Computed values

[HSE06+D3] Br₂H₆SSe in No. 160: computed band gap = 5.45 eV
[r2SCAN+D3(BJ)] C3H5NTe2 in P-1: computed band gap = 2.10 eV
[HSE06 hybrid DFT] HfIn₄TiZr₄ in No. 83: computed band gap = 0.00 eV
[HSE12s] CuF₂H₄O₂ in No. 12: computed band gap = 6.46 eV
[HSE06 hybrid DFT] CuO₈V₃ in No. 12, -0.5% equibiaxial strain in (010) (remark: doubtful): computed band gap = 2.31 eV
[BLYP] SnV₂ in No. 139, +1.5% equibiaxial strain in (001): computed band gap = 0.00 eV
[N12-SX] AuCu₃S₂ in No. 155: computed band gap = 1.95 eV
[HSE06 hybrid DFT] CuHgNaS₄Si in No. 82: computed band gap = 1.85 eV
[HSE06 hybrid DFT] Hf₇O₁₆Pb₂ in No. 148, applied [11̄00]–[0001] shear of +5.4%: computed band gap = 4.44 eV
[GGA-PBEsol] CoHf₂V₃ in No. 166: computed band gap = 0.00 eV
[DD-r2SCANH] C₄H₃N₃ in No. 7, +1.5% strain applied along the [001] axis: computed band gap = 7.28 eV
[HSE06 hybrid DFT] Cd₄S₅Sn in No. 139: computed band gap = 0.00 eV
[mBEEF] Al₄CoRh in No. 65: computed band gap = 0.00 eV
[r2SCAN meta-GGA] C₄HfSiTa₂ in No. 156, keeping the Ta₂TiSiC₄ lattice: computed band gap = 0.00 eV
[mBJ] AgHgInTe₃ in No. 8: computed band gap = 0.35 eV
[GGA-PBEsol] TlPbGeO3F in P-6m2: computed band gap = 2.02 eV
[LAK] Pb₂Te₅ in No. 12, keeping the Sn₂Te₅ lattice: computed band gap = 0.43 eV
[HSE06 hybrid DFT] CrMo₈ in No. 139: computed band gap = 0.00 eV
[HSE06 hybrid DFT] HgMg₂Te₄Zn in No. 39: computed band gap = 2.03 eV
[HSE06+D3(BJ)] C₄H₆N₄O₄ in No. 148, pressure: 6 GPa: computed band gap = 4.04 eV
[M05-2X] HgSSe₅Zn₅ in No. 146: computed band gap = 4.48 eV
[r2SCAN meta-GGA] AlSe₂ in No. 1, keeping the GaSe₂ lattice: computed band gap = 1.37 eV
[revM11] Cs₂Cu₂Te₄Zr in No. 21, -1.5% equibiaxial strain in (001): computed band gap = 6.20 eV
[rev-vdW-DF2] Hf₂Se₁₀Sn₃ in No. 12, -0.75% equibiaxial strain in (001): computed band gap = 0.00 eV
[HSE06 hybrid DFT] InAl4P4Sb in R3m: computed band gap = 0.90 eV
[mBJ] Al₄NbO₁₆Ta₃ in No. 5: computed band gap = 4.07 eV
[MS-PBEl] C₁₇H₁₅PO₄ in No. 1: computed band gap = 3.10 eV
[rSCAN] AlCd₂LiSe₄ in No. 82: computed band gap = 2.16 eV
[r2SCAN meta-GGA] CrLi₂O₄Pb in No. 121: computed band gap = 0.69 eV
[HSE06+D3] C₆H₄BClF₃AsO₂ in No. 15: computed band gap = 3.84 eV
[HSE06 hybrid DFT] Al₄NiRu₃ in No. 65, +1.6% strain applied along the [001] axis: computed band gap = 0.00 eV
[HSEsol] FeNi2Ga in P4/mmm, at 2.5 GPa: computed band gap = 0.00 eV